[DFT (r2SCAN)] Hf₂Ge₀.₂₅Si₀.₇₅ [#140], configurationally random alloy: energy of mixing = 0.7 meV/atom, alloy interaction parameter = 0.010 eV per shared site, volumetric mass density = 11.73 g/cc, relative volume of mixing ΔV_mix/V_Vegard = 0.0 %
[hybrid DFT (HSE06)] Rb3BP2 [C2/c], (001) surface, ending in Rb over P, from the bulk band edges: EA = 0.1 eV
[DFT (r2SCAN)] In1 Ni4 Y1 [#216]: formation energy per atom = -0.4 eV per atom
[r2SCAN with HSE06 band edges] O6 Pt1 Sr3 Zn1 [#167], V_Sr (remark: further charges may be stable): luminescence band width at 300 K for capture of an electron by the defect with charge -1 = 0.55 eV
[DFT (r2SCAN)] La5Si3O13 [P63/m], (10-10) surface, ending in 2 O over SiO: γ_surf = 0.7 J/m^2
[r2SCAN with HSE06 band edges] Li1 O8 Ta3 [#15], N_O, 8f site at (0.12, 0.32, 0.08): luminescence band width at 300 K for capture of an electron by the defect with charge 0 = 0.73 eV
[r2SCAN+U] MnNbF6 [P-1], (110) surface, ending in F over 2 F: sphere-integrated magnetic moment of the topmost manganese atoms = 4.16 Bohr magnetons, sphere-integrated magnetic moment of the topmost niobium atoms = 0.42 Bohr magnetons
[DFT (r2SCAN)] N2 W1 [#227], (100) surface, half a plane of N termination above W: azimuthally averaged tensile surface stress = 0.7 N/m
[hybrid DFT (HSE06)] Ba2 Na2 O2 S4 U1 [#2], K_Ba (remark: further charges may be stable): charge-state transition level (0/-1) referenced to the VBM = 0.49 eV, charge-state transition level (0/-1) under the CBM = 2.07 eV
[hybrid DFT (HSE06)] zinc-blende Si₀.₅Ge₀.₅, (V_Si + Oᵢ) complex, ordered alloy (remark: v_Si–O_i(-2) can rearrange into a lower defect): association energy (E_F at the CBM, energy released on pairing) = 1.01 eV
[hybrid DFT (HSE06)] O3 Te1 [#52], (010) surface, half a plane of O termination above O and Te, from the bulk band edges: ionization potential (IP) = 10.6 eV
[hybrid DFT (HSE06)] Ag1 In5 Se8 [#111], Inᵢ (remark: further charges may be stable): charge-state transition level (+3/+2) referenced to the VBM = 1.04 eV, charge-state transition level (+3/+2) under the CBM = 0.14 eV, charge-state transition level (+2/+1) referenced to the VBM = 1.12 eV, charge-state transition level (+2/+1) under the CBM = 0.06 eV, charge-state transition level (+1/0) referenced to the VBM = 1.17 eV, charge-state transition level (+1/0) under the CBM = 0.02 eV